DFT results

crystal	space group	case	theory	result
Pd₅Bi	Cmme, No. 67	uniaxial strain ε = +0.75% along [100]	HSE06	computed electronic band gap 0.00 eV
SrTaSb2	R-3m	-	r2SCAN	formation energy per atom -0.43 eV atom⁻¹